We ran HSE06-D3(BJ)//r²SCAN+rVV10 on the reaction O-H* + O-Sn(OMe)3* → (O)2Sn(OMe)2* + MeOH (later ligand exchange; following O-H* + Sn(OMe)4 → O-Sn(OMe)3* + MeOH; the grafted Sn is bonded to one O and one OH of the surface) on a-SiO2 surface with an areal OH density of 4.1 × 10¹⁴ cm⁻² (A_cell = 1.45 nm²) (remark: one patch of a glass that a learned potential made) and found that its vacuum-aligned lowest empty level of the slab after reaction and purge of any gaseous product is -2.43 eV. We ran r²SCAN+rVV10 on the reaction AsH2* + H* → AsH* + H2(g) (elimination from an adsorbed fragment; the group's H leaves with the other site's H) at two bonded surface atoms (Ga-AsH2 and P-H) on GaP(110) slab, otherwise clean (A_cell = 1.25 nm²) (remark: its k-points omit Γ, so the gap may be too wide) and found that its vacuum-aligned lowest empty level of the slab after reaction and purge of any gaseous product is -3.93 eV.